Computed values

Q: What does DFT-r2SCAN give for tetragonal Ba10CaLa (space group I4/mmm, no. 139) (+1% biaxial strain parallel to (100))?
A: The lowest optical phonon at the zone centre (negative if imaginary) is 28.18 cm⁻¹.